At the r²SCAN+rVV10 level, a parallel bilayer of WSi2N4 with its upper layer shifted 1/6 of the cell's long diagonal from AbBcBbA AbBcBbA stacking (under a vertical pressure of 1 GPa, sites lettered from the bottom, anions in capitals, AbBcBbA BcCaCcB is at 1/3) (remark: not checked against measurements) shows an energy (enthalpy) relative to AbBcBbA BcCaCcB stacking of 49.58 meV per unit cell, a distance from the top atomic plane of the lower layer to the bottom atomic plane of the upper layer of 3.149 Å and a potential step (top vacuum minus bottom vacuum) of 35.0 mV.